Q: What does transition-state theory on r2SCAN+rVV10 give for tricarbonyl(trimethylenemethane)ruthenium adsorbed on a full inhibitor layer of bis(dimethylamino)dimethylsilane (bound by SiMe2(NMe2)2 → SiC6H17N2* + ½ H2; 2.0 per nm²), less one molecule per cell, on bare Mo(110) (1.54 nm² cell, gas at 10 Pa) (remark: not checked against measurements; the adsorbed molecule has taken so much charge that it has all but reacted; the inhibitors move aside, over an unknown barrier; with estimated vibrations)?
A: The log10 of the equilibrium fractional coverage by the intact molecule, ignoring reactions (250 °C) is 0.0.

Task: estimate the transition-state theory on optB88-vdW//r2SCAN+rVV10 result for H2O adsorbed on a full inhibitor layer of acetylacetone (enol) (bound by Hacac → C5H7O2* + ½ H2; 2.7 per nm²) on clean (111) facet of Cu (1.48 nm² supercell, gas pressure 10 Pa) (remark: r2SCAN+rVV10 missed its lab check on layers' densities and losses; includes a rearrangement of the surface).
Answer: log10 of the equilibrium fractional coverage by the intact molecule, ignoring reactions (250 °C) -6.2

Task: estimate the transition-state theory on ωB97M-V//r2SCAN+rVV10 result for MoO2Cl2 adsorbed on a full inhibitor layer of acetylacetone (enol) (bound by Hacac + OH* → C5H7O2* + H2O; 2.0 per nm²), less one molecule per cell, on amorphous TiO2 surface with an OH density of 4.1 nm⁻² (1.46 nm² supercell, gas pressure 10 Pa) (remark: not checked against measurements; a better pose may have been missed; one patch of a glass that a learned potential made; with estimated vibrations).
Answer: log10 of the equilibrium fractional coverage by the intact molecule, ignoring reactions (400 °C) -5.0

Task: estimate the transition-state theory on rev-vdW-DF2//r2SCAN+rVV10 result for isopropoxodimethylaluminium adsorbed on a full inhibitor layer of bis(dimethylamino)dimethylsilane (bound by SiMe2(NMe2)2 → SiC4H12N* + C2H6N*; 1.3 per nm²), less one molecule per cell, on bare W(110) (1.48 nm² cell, gas at 10 Pa) (remark: not checked against measurements; with estimated vibrations).
Answer: log10 of the equilibrium fractional coverage by the intact molecule, ignoring reactions (250 °C) 0.0

Task: estimate the transition-state theory on HSE06-D3(BJ)//r2SCAN+rVV10 result for tricarbonyl(trimethylenemethane)ruthenium adsorbed on a full inhibitor layer of butyltrihydroxysilane (bound by Si(nBu)(OH)3 → SiC4H11O3* + H*; 2.8 per nm²), less one molecule per cell, on methylated amorphous SiO2 (a model of SiOCH), with 2.8 Si-CH3 and 1.4 OH per nm² (1.45 nm² cell, gas at 10 Pa) (remark: not checked against measurements; one patch of a glass that a learned potential made; the slab may have a lower form; with estimated vibrations).
Answer: log10 of the equilibrium fractional coverage by the intact molecule, ignoring reactions (250 °C) -6.7

Task: estimate the transition-state theory on r2SCAN+rVV10 result for dichlorobis(cyclopentadienyl)hafnium adsorbed on amorphous Si3N4 surface with 4.3 NH2 nm⁻² and 4.3 NH nm⁻² (1.16 nm² supercell, gas pressure 10 Pa) (remark: not checked against measurements; one patch of a glass that a learned potential made; the reference surface relaxed to a lower form; the slab has a lower form).
Answer: log10 of the equilibrium fractional coverage by the intact molecule, ignoring reactions (250 °C) -5.5

Task: estimate the transition-state theory on optB88-vdW//r2SCAN+rVV10 result for dichlorobis(cyclopentadienyl)hafnium adsorbed on a full inhibitor layer of (dimethylamino)trimethylsilane (bound by SiMe3(NMe2) → SiC5H14N* + ½ H2; 1.9 per nm²) on bare Ru(0001) (1.57 nm² cell, gas at 10 Pa) (remark: not checked against measurements; with estimated vibrations).
Answer: log10 of the equilibrium fractional coverage by the intact molecule, ignoring reactions (250 °C) -7.9

Q: What does transition-state theory on rev-vdW-DF2//r2SCAN+rVV10 give for W(CO)6 adsorbed on a full inhibitor layer of aniline (bound by aniline + OH* → C6H6N* + H2O; 4.5 per nm²) on amorphous Al2O3 surface with an OH density of 7.2 nm⁻² (1.11 nm² supercell, gas pressure 10 Pa) (remark: not checked against measurements; one patch of a glass that a learned potential made; the slab has a lower form; with estimated vibrations)?
A: The log10 of the equilibrium fractional coverage by the intact molecule, ignoring reactions (250 °C) is -10.6.

Task: estimate the transition-state theory on optB88-vdW//r2SCAN+rVV10 result for ethanol adsorbed on TiN(111), with a full layer of O in the places of the next N, and H on one O in three (0.93 nm² cell, gas at 10 Pa) (remark: not checked against measurements).
Answer: log10 of the equilibrium fractional coverage by the intact molecule, ignoring reactions (250 °C) -5.1

Task: estimate the transition-state theory on ωB97M-V//r2SCAN+rVV10 result for ZrCl4 adsorbed on amorphous HfO2 surface with an OH density of 6.7 nm⁻² (1.19 nm² supercell, gas pressure 10 Pa) (remark: not checked against measurements; includes a surface proton's move; one patch of a glass that a learned potential made).
Answer: log10 of the equilibrium fractional coverage by the intact molecule, ignoring reactions (250 °C) 0.0

Q: What does transition-state theory on r2SCAN+rVV10 give for HfCl4 adsorbed on a full inhibitor layer of acetic acid (bound by AcOH + OH* → C2H3O2* + H2O; 3.4 per nm²) on amorphous WO3 surface bearing 4.1 OH groups per square nanometer, a model of the native oxide on W metal (1.46 nm² supercell, gas pressure 10 Pa) (remark: not checked against measurements; one patch of a glass that a learned potential made; with estimated vibrations)?
A: The log10 of the equilibrium fractional coverage by the intact molecule, ignoring reactions (250 °C) is -0.9.

Task: estimate the transition-state theory on optB88-vdW//r2SCAN+rVV10 result for (1,3-cyclohexadiene)(p-cymene)ruthenium adsorbed on Si(100)-2×1:H, with a single H on every dimer atom (1.18 nm² supercell, gas pressure 10 Pa) (remark: not checked against measurements; crowded by its periodic images).
Answer: log10 of the equilibrium fractional coverage by the intact molecule, ignoring reactions (250 °C) -5.3